Computed values

We ran r²SCAN+rVV10 on Mg₃Hg₂Te₅ in I4̄m2 and found that its formation energy is -0.68 eV/atom. We ran r2SCAN on Ca₈Y₇Bi₈GaSe₃₂ in Cm and found that its formation energy is -1.49 eV/atom. When a BaPd₂SnSb(013) slab in P2₁/m is calculated with r2SCAN, the work function is 3.58 eV. When orthorhombic Cu₂ZnGeS₄ is calculated with an optimally tuned hybrid (PBE-based), the tuned share of exact exchange at short range is 25.1 % and the spread of the Wannier function that it's tuned on is 3.74 Å². When a Li₄Ag₄In(101̄0) slab in P3̄m1 is calculated with r2SCAN, the surface energy is 0.80 J/m2. When the (10-2) surface of Cs8Hg7RuH8F48 in P1 is calculated with r2SCAN, the surface energy is 0.13 J/m2. We ran r2SCAN on PbSc₃N₂ in P6₃/mmc and found that its density is 6.68 g/cm³, its energy above competing phases is 0 meV/atom, its cohesive energy is 5.70 eV/atom and its states at Fermi level is 0.22 per eV per atom. When RbAuTe in Pmma is calculated with r2SCAN (remark: another defect is cheaper), the energy of the cheapest swap of two unlike atoms is 2.15 eV.